Simulation summary

- boron interstitial close to the amorphous Al2O3/amorphous InGa3Zn2O8 interface, 1.4 Å into the amorphous InGa3Zn2O8 from interface 2, bonded to 4 O at charge +3, bonded to 1 Ga + 2 O at charge +1, Fermi level at the VBM of amorphous InGa3Zn2O8, against α-rhombohedral B: DFT (r2SCAN) (remark: one site in one model; includes a wider rearrangement of the stack; the defect moves or rebonds away from this site; not checked against measurements) formation energy for a defect charge of +1 -2.78 eV
- hexagonal La2O3 (P-3m1), N on O's site next to Zr on La's site, charge +3, spin 1/2, on the O site with 4 La at a mean 2.39 Å, about C1 symmetry, nucleus: La with 7 O at 2.31 to 2.94 Å and 1 N at 2.70 Å, 2.7 Å from the atom with the most spin: DD-PBE0 on HSE06 geometries Voronoi atomic spin population ρ 0.021 electrons
- the reactant complex of the gas-phase protolysis Mo((CH3)3CN)2Cl2 + CH3OH → Mo((CH3)3CN)2(CH3O)Cl + HCl, singlet: ωB97X-D3(BJ) d(H–Cl) for the bond formed by the reaction 2.39 Å, MBO(H–Cl) for the bond formed during the reaction 0.04
- α-cristobalite SiO2(101) with 4.9 single silanols per nm², band of the O-H stretch of hydrogen-bonded OH bonded to Si (the lower in wavenumber of 2 such; one mode per cell) at the reacting site before the step Ta-O-H* + HfCl4 → Ta-O-HfCl3* + HCl (earlier: TaCl5 binds at O-H and loses Cl as HCl, then H2O replaces the grafted group's Cl with OH, releasing HCl (four times)), 1.6 nm² cell: DFT (PBEsol) mean length of the bonds involved in the stretch 1.025 Å